{"formula": "ZrGaAl₂", "sg": "I4/mmm", "xc": "PET-OMat-S (machine-learned potential)", "Voigt–Reuss–Hill shear modulus [GPa]": 73.23, "polycrystalline Young's modulus (Hill) [GPa]": 178.1, "elastic stiffness coefficient c11 [GPa]": 176.7, "elastic stiffness coefficient c12 [GPa]": 94.95, "elastic stiffness coefficient c13 [GPa]": 54.05, "elastic stiffness coefficient c33 [GPa]": 183.5}
{"formula": "CsNaHgF₆", "sg": "P312", "xc": "SevenNet-0 (machine-learned potential)", "remark": "doubtful: the cell is unstable against strain in DFT", "Voigt–Reuss–Hill shear modulus [GPa]": 6.12, "polycrystalline Young's modulus (Hill) [GPa]": 16.23, "elastic stiffness coefficient c11 [GPa]": 22.99, "elastic stiffness coefficient c12 [GPa]": 14.62, "elastic stiffness coefficient c13 [GPa]": 10.34, "elastic stiffness coefficient c33 [GPa]": 23.48}
{"formula": "InPbSb", "sg": "P6₃mc", "xc": "DFT-PBEsol", "Voigt–Reuss–Hill shear modulus [GPa]": 17.61, "polycrystalline Young's modulus (Hill) [GPa]": 45.46, "elastic stiffness coefficient c11 [GPa]": 54.29, "elastic stiffness coefficient c12 [GPa]": 29.00, "elastic stiffness coefficient c13 [GPa]": 27.66, "elastic stiffness coefficient c33 [GPa]": 49.42}
{"formula": "GaBr2I", "sg": "P-1", "xc": "BEEF-vdW", "Voigt–Reuss–Hill shear modulus [GPa]": 2.94, "polycrystalline Young's modulus (Hill) [GPa]": 7.51, "ν_VRH": 0.276}
{"formula": "Ba₂Sr₂O₃", "sg": "Cmm2", "xc": "vdW-DF-C09", "Voigt–Reuss–Hill shear modulus [GPa]": 9.52, "polycrystalline Young's modulus (Hill) [GPa]": 26.67, "largest normal-mode wavenumber at the simulation cell's Brillouin-zone center [1/cm]": 367.7, "energy of mixing ΔE_mix (reference states: Ba₄O₃ and Sr₄O₃, both in space group P4̄3m) [meV/atom]": 7.340, "ν_VRH": 0.400, "polycrystalline longitudinal sound velocity [km/s]": 3.672}
{"formula": "In₅Al₂As₅P₂", "sg": "R3m", "xc": "PET-MAD-S 1.6 (machine-learned potential)", "Voigt–Reuss–Hill shear modulus [GPa]": 29.50, "polycrystalline Young's modulus (Hill) [GPa]": 76.41, "elastic stiffness coefficient c11 [GPa]": 106.2, "elastic stiffness coefficient c12 [GPa]": 43.08, "elastic stiffness coefficient c13 [GPa]": 35.18, "elastic stiffness coefficient c33 [GPa]": 120.4}
{"formula": "AgIn₃As₂Te₂", "sg": "P4̄m2", "xc": "DFT-PBEsol", "Voigt–Reuss–Hill shear modulus [GPa]": 18.38, "polycrystalline Young's modulus (Hill) [GPa]": 49.08, "elastic stiffness coefficient c11 [GPa]": 77.49, "elastic stiffness coefficient c12 [GPa]": 29.39, "elastic stiffness coefficient c13 [GPa]": 41.53, "elastic stiffness coefficient c33 [GPa]": 66.65}
{"formula": "SrPtF", "sg": "R3̄m", "xc": "PET-MAD-S 1.6 (machine-learned potential)", "Voigt–Reuss–Hill shear modulus [GPa]": 30.20, "polycrystalline Young's modulus (Hill) [GPa]": 81.67, "elastic stiffness coefficient c11 [GPa]": 158.8, "elastic stiffness coefficient c12 [GPa]": 110.9, "elastic stiffness coefficient c13 [GPa]": 46.59, "elastic stiffness coefficient c33 [GPa]": 129.3}
{"formula": "Cs2LiIrBr6", "sg": "P-3m1", "xc": "PET-OMat-S (machine-learned potential)", "Voigt–Reuss–Hill shear modulus [GPa]": 3.75, "polycrystalline Young's modulus (Hill) [GPa]": 9.67, "elastic stiffness coefficient c11 [GPa]": 18.47, "elastic stiffness coefficient c12 [GPa]": 5.11, "elastic stiffness coefficient c13 [GPa]": 0.20, "elastic stiffness coefficient c33 [GPa]": 20.56}
{"formula": "Ba2SrCaC4O12", "sg": "Pm", "xc": "DFT-PBEsol", "Voigt–Reuss–Hill shear modulus [GPa]": 25.52, "polycrystalline Young's modulus (Hill) [GPa]": 67.02, "largest normal-mode wavenumber at the simulation cell's Brillouin-zone center [1/cm]": 1514, "energy of mixing ΔE_mix (reference states: BaCaC₂O₆ and BaSrC₂O₆, both in space group P21/m) [meV/atom]": 3.184, "ν_VRH": 0.313, "polycrystalline longitudinal sound velocity [km/s]": 4.915}
{"formula": "HfSnPtSe₆", "sg": "R3", "xc": "PET-OMat-S+D3(BJ) (machine-learned potential)", "Voigt–Reuss–Hill shear modulus [GPa]": 10.28, "polycrystalline Young's modulus (Hill) [GPa]": 28.46, "elastic stiffness coefficient c11 [GPa]": 77.49, "elastic stiffness coefficient c12 [GPa]": 65.40, "elastic stiffness coefficient c13 [GPa]": 24.20, "elastic stiffness coefficient c33 [GPa]": 38.04}
{"formula": "ZrTiZn", "sg": "P4/nmm", "xc": "MACE-MPA-0 (machine-learned potential)", "Voigt–Reuss–Hill shear modulus [GPa]": 32.36, "polycrystalline Young's modulus (Hill) [GPa]": 86.87, "elastic stiffness coefficient c11 [GPa]": 125.1, "elastic stiffness coefficient c12 [GPa]": 59.28, "elastic stiffness coefficient c13 [GPa]": 88.46, "elastic stiffness coefficient c33 [GPa]": 106.0}
{"formula": "K2AuCuTe2", "sg": "P-6m2", "xc": "DFT-PBEsol", "Voigt–Reuss–Hill shear modulus [GPa]": 16.04, "polycrystalline Young's modulus (Hill) [GPa]": 41.25, "elastic stiffness coefficient c11 [GPa]": 87.54, "elastic stiffness coefficient c12 [GPa]": 50.66, "elastic stiffness coefficient c13 [GPa]": 11.08, "elastic stiffness coefficient c33 [GPa]": 29.84}
{"formula": "MgZrIrIn", "sg": "F4̄3m", "xc": "PET-MAD-S 1.6 (machine-learned potential)", "Voigt–Reuss–Hill shear modulus [GPa]": 50.24, "polycrystalline Young's modulus (Hill) [GPa]": 133.3, "elastic stiffness coefficient c11 [GPa]": 163.3, "elastic stiffness coefficient c12 [GPa]": 110.0, "elastic stiffness coefficient c44 [GPa]": 76.75, "ν_VRH": 0.326}
{"formula": "TaMnIrAl", "sg": "F4̄3m", "xc": "optPBE-vdW", "Voigt–Reuss–Hill shear modulus [GPa]": 119.0, "polycrystalline Young's modulus (Hill) [GPa]": 304.9, "elastic stiffness coefficient c11 [GPa]": 385.8, "elastic stiffness coefficient c12 [GPa]": 155.0, "elastic stiffness coefficient c44 [GPa]": 121.5, "ν_VRH": 0.281}
{"formula": "HgCu₃S₃Te", "sg": "R3m", "xc": "SevenNet-l3i5 (machine-learned potential)", "Voigt–Reuss–Hill shear modulus [GPa]": 7.24, "polycrystalline Young's modulus (Hill) [GPa]": 20.99, "elastic stiffness coefficient c11 [GPa]": 84.66, "elastic stiffness coefficient c12 [GPa]": 61.32, "elastic stiffness coefficient c13 [GPa]": 58.93, "elastic stiffness coefficient c33 [GPa]": 105.7}
{"formula": "Ti₂Zn", "sg": "P6₃/mmc", "xc": "MACE-MPA-0 (machine-learned potential)", "Voigt–Reuss–Hill shear modulus [GPa]": 57.91, "polycrystalline Young's modulus (Hill) [GPa]": 148.0, "elastic stiffness coefficient c11 [GPa]": 197.9, "elastic stiffness coefficient c12 [GPa]": 83.91, "elastic stiffness coefficient c13 [GPa]": 60.36, "elastic stiffness coefficient c33 [GPa]": 194.3}
{"formula": "LuSc₂InN₄", "sg": "I4/mmm", "xc": "DFT-PBEsol", "Voigt–Reuss–Hill shear modulus [GPa]": 132.5, "polycrystalline Young's modulus (Hill) [GPa]": 324.2, "elastic stiffness coefficient c11 [GPa]": 361.5, "elastic stiffness coefficient c12 [GPa]": 105.8, "elastic stiffness coefficient c13 [GPa]": 117.8}
{"formula": "LiMoOsGa", "sg": "F-43m", "xc": "PET-MAD-S 1.6 (machine-learned potential)", "Voigt–Reuss–Hill shear modulus [GPa]": 74.07, "polycrystalline Young's modulus (Hill) [GPa]": 196.0, "elastic stiffness coefficient c11 [GPa]": 236.8, "elastic stiffness coefficient c12 [GPa]": 158.9, "elastic stiffness coefficient c44 [GPa]": 113.7, "ν_VRH": 0.323}
{"formula": "BaAu2SnTe2Se2", "sg": "C2", "xc": "DFT-PBEsol", "remark": "doubtful: it relaxed to a cell whose proportions differ from the given one's by over 8%", "Voigt–Reuss–Hill shear modulus [GPa]": 10.33, "polycrystalline Young's modulus (Hill) [GPa]": 27.49, "ν_VRH": 0.330, "polycrystalline longitudinal sound velocity [km/s]": 2.372, "isotropic aggregate VS [km/s]": 1.194}
{"formula": "ordered Ga₀.₁₂₅Al₀.₈₇₅Sb", "sg": "P3m1", "xc": "PET-OMAD-S (machine-learned potential)", "Voigt–Reuss–Hill shear modulus [GPa]": 26.61, "polycrystalline Young's modulus (Hill) [GPa]": 68.02, "elastic stiffness coefficient c11 [GPa]": 87.89, "elastic stiffness coefficient c12 [GPa]": 34.99, "elastic stiffness coefficient c13 [GPa]": 27.80, "elastic stiffness coefficient c33 [GPa]": 103.5}
{"formula": "Co₄CuAgAl₂", "sg": "Cmmm", "xc": "EAM (force field)", "Voigt–Reuss–Hill shear modulus [GPa]": 39.74, "polycrystalline Young's modulus (Hill) [GPa]": 106.9, "largest normal-mode wavenumber at the simulation cell's Brillouin-zone center [1/cm]": 325.2, "ν_VRH": 0.345, "polycrystalline longitudinal sound velocity [km/s]": 4.872, "isotropic aggregate VS [km/s]": 2.369}
{"formula": "Ti₂Cr₂C₃", "sg": "C2/m", "xc": "MACE-MPA-0 (machine-learned potential)", "Voigt–Reuss–Hill shear modulus [GPa]": 115.2, "polycrystalline Young's modulus (Hill) [GPa]": 287.8, "ν_VRH": 0.249, "polycrystalline longitudinal sound velocity [km/s]": 7.945, "isotropic aggregate VS [km/s]": 4.594, "Debye temperature from elastic constants [K]": 699.0}
{"formula": "ZrPdGa", "sg": "P6̄m2", "xc": "PET-OMat-S (machine-learned potential)", "Voigt–Reuss–Hill shear modulus [GPa]": 42.62, "polycrystalline Young's modulus (Hill) [GPa]": 114.0, "elastic stiffness coefficient c11 [GPa]": 223.5, "elastic stiffness coefficient c12 [GPa]": 108.7, "elastic stiffness coefficient c13 [GPa]": 93.28, "elastic stiffness coefficient c33 [GPa]": 108.3}
{"formula": "HgTl₂SnBr₄", "sg": "C2/m", "xc": "PET-MAD-S 1.6 (machine-learned potential)", "Voigt–Reuss–Hill shear modulus [GPa]": 7.71, "polycrystalline Young's modulus (Hill) [GPa]": 19.93, "ν_VRH": 0.293, "polycrystalline longitudinal sound velocity [km/s]": 2.024, "isotropic aggregate VS [km/s]": 1.095, "Debye temperature from elastic constants [K]": 112.5}
{"formula": "RbPtO₆I", "sg": "P312", "xc": "MACE-MPA-0 (machine-learned potential)", "Voigt–Reuss–Hill shear modulus [GPa]": 20.34, "polycrystalline Young's modulus (Hill) [GPa]": 52.95, "elastic stiffness coefficient c11 [GPa]": 118.2, "elastic stiffness coefficient c12 [GPa]": 48.24, "elastic stiffness coefficient c13 [GPa]": 25.62, "elastic stiffness coefficient c33 [GPa]": 38.70}
{"formula": "AgZnSbO4", "sg": "I-4", "xc": "DFT-PBEsol", "Voigt–Reuss–Hill shear modulus [GPa]": 10.83, "polycrystalline Young's modulus (Hill) [GPa]": 29.76, "elastic stiffness coefficient c11 [GPa]": 67.84, "elastic stiffness coefficient c12 [GPa]": 55.80, "elastic stiffness coefficient c13 [GPa]": 36.75, "elastic stiffness coefficient c33 [GPa]": 32.39}
{"formula": "lanthanum lutetium oxide", "sg": "P6₃/mmc", "xc": "SevenNet-0+D3(BJ) (machine-learned potential)", "Voigt–Reuss–Hill shear modulus [GPa]": 55.89, "polycrystalline Young's modulus (Hill) [GPa]": 147.9, "elastic stiffness coefficient c11 [GPa]": 222.2, "elastic stiffness coefficient c12 [GPa]": 125.6, "elastic stiffness coefficient c13 [GPa]": 92.84, "elastic stiffness coefficient c33 [GPa]": 198.6}
{"formula": "RuGe₂", "sg": "C2/m", "xc": "DFT-HSE06", "Voigt–Reuss–Hill shear modulus [GPa]": 117.3, "polycrystalline Young's modulus (Hill) [GPa]": 286.4, "ν_VRH": 0.220, "polycrystalline longitudinal sound velocity [km/s]": 6.058, "isotropic aggregate VS [km/s]": 3.628, "Debye temperature from elastic constants [K]": 481.4}
{"formula": "MgSc₂SeS₂Te", "sg": "P1", "xc": "SevenNet-0 (machine-learned potential)", "Voigt–Reuss–Hill shear modulus [GPa]": 9.60, "polycrystalline Young's modulus (Hill) [GPa]": 25.10, "ν_VRH": 0.307, "polycrystalline longitudinal sound velocity [km/s]": 3.366, "isotropic aggregate VS [km/s]": 1.777, "Debye temperature from elastic constants [K]": 190.3}
{"formula": "CrReNi8", "sg": "P4/m", "xc": "MACE-MPA-0 (machine-learned potential)", "Voigt–Reuss–Hill shear modulus [GPa]": 110.2, "polycrystalline Young's modulus (Hill) [GPa]": 283.8, "elastic stiffness coefficient c11 [GPa]": 343.9, "elastic stiffness coefficient c12 [GPa]": 147.2, "elastic stiffness coefficient c13 [GPa]": 176.3, "elastic stiffness coefficient c33 [GPa]": 315.2}
{"formula": "Nb₂WSi₆", "sg": "C222", "xc": "PET-MAD-S 1.6 (machine-learned potential)", "Voigt–Reuss–Hill shear modulus [GPa]": 150.5, "polycrystalline Young's modulus (Hill) [GPa]": 352.9, "ν_VRH": 0.172, "polycrystalline longitudinal sound velocity [km/s]": 7.330, "isotropic aggregate VS [km/s]": 4.611, "Debye temperature from elastic constants [K]": 626.6}